DFT results

crystal & case & method & remark & Arrhenius activation energy for reaction from the adsorbed state (250 °C) [eV] & common logarithm of the forward reaction rate coefficient (per second, from the adsorbed state) at 250 °C & log10 k_r (reverse reaction, k_r in s⁻¹) at 250 °C & log10 of the reaction probability at 250 °C \\
\hline
amorphous SiO2 with 4.1 OH per nm² & reaction OH* + benzotriazole → C6H4N3* + H2O, 1.45 nm² cell, gas at 10 Pa & transition-state theory on optB88-vdW//r²SCAN+rVV10 & r2SCAN+rVV10 missed its lab check on sticking probabilities; one patch of a glass that a learned potential made; the slab has a lower form & 1.33 & -0.1 & 8.6 & -3.9 \\